Calculated properties

At the DFT (r2SCAN) level, Nb on Ga's site in β-Ga2O3 [C2/m] (in its lowest form at each charge) (remark: not checked against measurements) shows a trap level Et − Ev (+1/+2) of 2.34 eV, a d(ET − EV)/dp, +2/+1 level of 4 meV/GPa and a pressure derivative of the (+2/+1) level depth below the conduction-band minimum of 41 meV/GPa.
At the DFT (r2SCAN) level, an O atom (bonded to 2 In and 1 Ga; 3.20 Å from the defect) at interstitial H (charge +1; as a hydroxyl; nearest metals In at 2.6 Å, Ga at 2.6 Å, In at 2.6 Å, Ga at 2.6 Å and In at 2.9 Å) in amorphous 2:1:1 indium-gallium-zinc oxide (remark: such values missed their lab check; a learned potential made the glass; includes a lasting rearrangement of the glass) shows a nuclear quadrupole coupling constant C_Q of ¹⁷O of 5.39 MHz and an EFG tensor asymmetry of 0.72.